crystal & space group & case & functional & remark & result \\
\hline
the gas-phase dissociation InCl2(NEt2) → InCl(NEt2) + Cl & - & - & r²SCAN-D4//ωB97X-D3(BJ) & not checked against measurements & bond dissociation energy at 0 K 3.56 eV \\
arsenic-substituted AlN in the wurtzite structure at an anion-site concentration of 4.17% & - & stress-free, Al48N46As2 cell & DFT-PBEsol & - & static permittivity perpendicular to c (at fixed strain) 8.78; static permittivity along c (at fixed strain) 10.71 \\
Sc3P & Pnma & - & rev-vdW-DF2 & - & volume 20.2 Å³ per atom \\
HfZrO4 & P21 & Sb(Zr) defect, an ordered alloy & DFT (r2SCAN) & - & distance from the Sb atom to its nearest neighbour, O (charge +1) 1.97 Å; displacement of the Sb atom from the lattice site (charge +1) 0.10 Å; distance from the Sb atom to its nearest neighbour, O (charge -1) 2.09 Å; displacement of the Sb atom from the lattice site (charge -1) 0.15 Å \\
amorphous In-Ga-Zn oxide (In:Ga:Zn = 1:1:4) & - & O atom (of those within 4 Å) whose 1s level changes most at an O vacancy holding one H (charge +1) & LAK ΔSCF on r²SCAN geometries & not checked against measurements; a learned potential made the glass; without the cell's charged background, about 0.2 eV higher per unit of positive charge; some sites include a lasting rearrangement of the glass & core-level O 1s binding-energy shift (relative to its element's mean in the defect-free film, mean over 12 sites) 0.23 eV; core-level O 1s binding-energy shift (relative to its element's mean in the defect-free film, lowest of 12 sites) -0.81 eV; core-level O 1s binding-energy shift (relative to its element's mean in the defect-free film, highest of 12 sites) 0.83 eV; core-level O 1s binding-energy shift (relative to its element's mean in the defect-free film, mean over the 3 sites where it's bonded to 1 Ga and 3 Zn) 0.21 eV; core-level O 1s binding-energy shift (relative to its element's mean in the defect-free film, mean over the 3 sites where it's bonded to 2 In and 2 Zn) 0.47 eV; core-level O 1s binding-energy shift (relative to its element's mean in the defect-free film, mean over the 3 sites where it's bonded to 4 Zn) 0.21 eV \\
hydroxylated α-Al2O3(0001) surface with 15.3 bridging OH groups per nm² & - & surface O atom (bonded to Al, and to Mo of the adsorbate; 0.5 Å above the adsorbate-free surface's top heavy atom) beside the adsorbed product of the step O-MoCl4* + H2O → O-MoCl3(OH)* + HCl (earlier: MoCl5 binds at O-H and loses Cl as HCl), coverage 0.73 per nm² & r²SCAN on r²SCAN+rVV10 geometries & the product may have lower forms & Bader charge of O (ground state) -1.03 e; Bader charge of O (with the core hole, counting its charge) -0.68 e \\
wurtzite GaN & P63mc & interstitial Pt, net spin 1 μB at charge +1 and 0 μB at charge 0 & DD-r²SCAN & such barriers missed their lab check, and real ones can be far lower & classical capture barrier from the configuration-coordinate curves (electron capture at charge +1) 0.55 eV; Marcus capture barrier (electron capture at charge +1) 0.91 eV; Marcus capture barrier (hole capture at charge 0) 0.17 eV \\
tetragonal (P42/nmc) ZrO2 with Y on 6.25% of the cation sites and compensating vacancies on 1.56% of the O sites & - & clamped to the polar phase's (001) plane at 0% biaxial strain, in its own lowest orientation, one quasi-random Zr30Y2O63 cell & r²SCAN+rVV10 & this method missed its lab check & mean static permittivity (at fixed strain) 45.6; static permittivity normal to the film (at fixed strain, with its fourfold axis in the film's plane) 59.4; lowest principal static permittivity (at fixed strain) 20.0; middle principal static permittivity (at fixed strain) 53.8; highest principal static permittivity (at fixed strain) 63.1 \\
wurtzite AlN doped with 16.7% Lu on the cation sites & - & stress-free, one quasi-random Al40Lu8N48 cell, lowest unconstrained path found for polarization reversal in 48 formula units & HSE06 on r²SCAN+rVV10 geometries & not checked against measurements & switching barrier 71.6 meV per formula unit \\
hafnon (HfSiO4) & - & Mo(Hf) defect & DD-RSH-CAM & less sure for a partly filled d or f shell; the carriers may be the host's own; a charge may not be stable & transition level above valence band (-1/-4) 7.93 eV; transition level below conduction band (-1/-4) 0.94 eV \\
β-Si3N4(0001) with 6.0 F and 6.0 NH per nm² & - & surface F atom (bonded to Al of the adsorbate; accepting an H bond from N; 0.8 Å above the adsorbate-free surface's top heavy atom) beside reacted AlMe3 (split into C2H6AlF (with F from the slab, with no bond to the surface) and CH3 (on Si)), coverage 0.67 per nm² & r²SCAN+rVV10 & other products may be lower & bond length F-Al (to the adsorbate) 1.69 Å; hydrogen-bond length from H to its acceptor (accepted from N) 2.03 Å \\
amorphous oxide of In and Zn in the atomic ratio 1:1 & - & O atom (neighbours Zn at 1.94 Å (which has 3 O), Zn at 2.03 Å (4 O), Zn at 2.04 Å (4 O), In at 2.10 Å (5 O); 1.7 Å from the defect) at an O vacancy (charge +2; the missing O was bonded to 1 In and 3 Zn; nearest metals Zn at 2.0 Å, Zn at 2.2 Å, Zn at 2.5 Å, In at 2.6 Å and Zn at 3.4 Å) & LAK ΔSCF on r²SCAN geometries & not checked against measurements; a learned potential made the glass; without the cell's charged background, about 0.2 eV higher per unit of positive charge & core-level O 1s binding-energy shift (relative to its element's mean in the defect-free film) 1.25 eV \\
zinc blende SiGe & - & Zn(i) defect, an ordered alloy, in its lowest form at each charge & DD-r²SCAN & not checked against measurements & relaxation volume (charge +1, Fermi level at the valence band top) 13.2 Å³; relaxation volume (charge +1, Fermi level at the conduction band bottom) 10.6 Å³; slope of the formation energy with tensile biaxial strain in the (001) plane (charge +1, Fermi level at the valence band top) -93 meV/%; slope of the formation energy with tensile strain under uniaxial stress along [110] (charge +1, Fermi level at the valence band top) -45 meV/% \\
the reaction Cu(cod)* → Cu* + cod* on Al-terminated θ-CuAl2(001) & - & cod: 1,5-cyclooctadiene & RPBE//rev-vdW-DF2 & the saddle has no imaginary mode on a rigid slab; the surface itself rearranges & activation barrier from the adsorbed reactant 0.58 eV \\
the reaction CH3O* → HCHO* + H* on Rh(211) & - & - & rev-vdW-DF2 & - & C-H distance in the transition state (breaking bond) 1.45 Å; magnitude of the transition state's imaginary frequency (rigid slab) 791 cm-1; net Bader charge on the adsorbate in the transition state -0.34 e; zero-point correction to the forward barrier -0.19 eV \\
WC & P-6m2 & freestanding [2-1-10]-oriented nanowire, 0.43 nm in diameter,, 4 atoms per repeat, as W2C2 & DFT (r2SCAN) & - & share of the bulk's bonds lost in the ideal cut (bonds of up to 2.64 Å) 50 %; share of undercoordinated atoms in the ideal cut 100 % \\